First-principles data

Calculations on orthorhombic Al<sub>5</sub>P<sub>4</sub>As in No. 44 (external pressure of 8 GPa) with PET-MAD-S 1.6 (machine-learned potential) yield a mean κ<sub>lat</sub> (T = 300 K) of 57.13 W/m·K and an isotopically pure lattice thermal conductivity κ<sub>pure</sub> at 300 K, averaged over x, y and z of 57.13 W/m·K. Calculations on trigonal MgCdZnO<sub>3</sub> in No. 156 (biaxially strained by -1% in the (0001) plane) with DFT (r2SCAN) yield a mean κ<sub>lat</sub> (T = 300 K) of 16.79 W/m·K, a κ<sub>ph</sub>(300 K) perpendicular to the c axis of 21.27 W/m·K, a κ<sub>L</sub> along the c axis at 300 K of 7.827 W/m·K and an isotopically pure lattice thermal conductivity κ<sub>pure</sub> at 300 K, averaged over x, y and z of 17.91 W/m·K. Calculations on tetragonal MgCdTe<sub>2</sub> in No. 115 with PET-MAD-S 1.6 (machine-learned potential) yield a mean κ<sub>lat</sub> (T = 300 K) of 6.269 W/m·K, a κ<sub>ph</sub>(300 K) perpendicular to the c axis of 6.463 W/m·K, a κ<sub>L</sub> along the c axis at 300 K of 5.881 W/m·K and an isotopically pure lattice thermal conductivity κ<sub>pure</sub> at 300 K, averaged over x, y and z of 6.429 W/m·K. Calculations on tetragonal Al<sub>4</sub>P<sub>3</sub>As in No. 121 (+1.2% [001] uniaxial strain) with PET-OMat-S (machine-learned potential) yield a mean κ<sub>lat</sub> (T = 300 K) of 40.51 W/m·K, a κ<sub>ph</sub>(300 K) perpendicular to the c axis of 41.53 W/m·K, a κ<sub>L</sub> along the c axis at 300 K of 38.49 W/m·K and an isotopically pure lattice thermal conductivity κ<sub>pure</sub> at 300 K, averaged over x, y and z of 40.51 W/m·K.